formula; case; functional; remark; unsigned vacuum potential jump ΔV_vac between opposite faces [eV]
unsupported (100) nanosheet comprising 6 cationic layers of m-HfO₂ (P21/c); 2 × (O → NH) per face per cell, cell area 27 Å²; LDA on r2SCAN+rVV10 geometries; "not checked against measurements; sensitive to the arrangement of H"; 0.00
free-standing ZrO₂ slab (parent phase: polar orthorhombic Pca21, orientation: (110), cation layers: 8); P ∥ c, 1 HF(ads) per face, 37 Å² cell; PBEsol on r2SCAN+rVV10 geometries; "not checked against measurements; sensitive to the arrangement of H"; 0.00
substrate-free Hf₀.₅Zr₀.₅O₂ film 6 cation layers thick, cut parallel to the (100) plane of the antipolar Pbca crystal; indices based on a 10.0 × 5.2 × 5.1 Å unit cell, layered Hf/Zr ordering, 1 adsorbed H₂O per face, 27 Å² surface cell; PBEsol on r2SCAN+rVV10 geometries; "not checked against measurements; sensitive to the arrangement of H"; 0.00
unsupported ultrathin film of rutile-phase TiO₂ (P42/mnm) consisting of 6 cation planes parallel to (101); (2×1) surface cell of 50 Å², 5 H₂O adsorbed per side; r2SCAN on r2SCAN+rVV10 geometries; "not checked against measurements; some molecules are loosely bound and turn easily; sensitive to the arrangement of H"; 0.28